At the r²SCAN level, CuGaSnSe4 in Imma shows a density of 5.944 g/cm³, a mean distance to the nearest neighbour of 2.490 Å, a lattice constant a of 7.598 Å, a lattice constant b of 7.696 Å, a lattice constant c of 10.85 Å and a mean distance from the Ga site to its 6 nearest neighbours of 2.621 Å. Experimentally, CuGaSnSe4 (tetragonal) has a density of 5.49 g/cm³ (directly measured).
According to mBEEF, CdI2-type SiS2 (remark: doubtful: it includes the strain energy of another functional's geometry) has a formation energy of -0.59 eV/atom. Experimentally, SiS2 (Ibam) has a formation enthalpy of -250.6 kJ/mol, or -0.8658 eV/atom (298 K).
According to PBEsol, Nb3Mo3SnGe in R3 has an elastic constant C33 of 339.2 GPa, an elastic constant C44 of 120.2 GPa, a Poisson's ratio (Hill average) of 0.285, a longitudinal speed of sound in a polycrystal of 6.118 km/s, a transverse speed of sound in a polycrystal of 3.357 km/s and an elastic Debye temperature of 438.7 K.
At the HSE06 level, In2Al2BP5 in Cm (+1.2% biaxial strain in the (010) plane) shows a volume of 20.5 Å³/atom.
At the HSE06 level, Cr2CoGe in P4/mmm (remark: without LO-TO splitting) shows a highest zone-center phonon of 335 cm-1.
At the v2-sregTM level, CoNi2Sn in P4/mmm shows a density of states within about 0.2 eV of the Fermi level of 0.495 states/eV per atom, a mean Fermi velocity of 2.440 10⁵ m/s, a spin polarisation near the Fermi level of -50.97 % and a largest spin moment on one atom of 0.873 μB.
According to DD-r²SCANH+SOC, Zr2Pt2GaBi in I-42d ((110) in-plane biaxial strain of +1%) has a theoretical smallest direct gap of 1.113 eV.
At the r²SCAN level, TaV3Co4Si4 in Pm shows a density of states within about 0.4 eV of the Fermi level of 0.583 states/eV per atom.
According to PBEsol, GaAl3P3Sb in R3m has a transverse speed of sound in a polycrystal of 3.483 km/s and an elastic Debye temperature of 409.8 K.
According to HSE06, Ba2PbWO6 in C2/m has a formation energy of -2.37 eV/atom.
At the HSE06 level, BaScAgSe3 in P21/m ((001) in-plane biaxial strain of +0.8%) shows a theoretical smallest direct gap of 1.640 eV.
At the HSE06 level, TiCr2AlC2 in P63/mmc (remark: doubtful: it includes the strain energy of another functional's geometry) shows a formation energy of -0.28 eV/atom.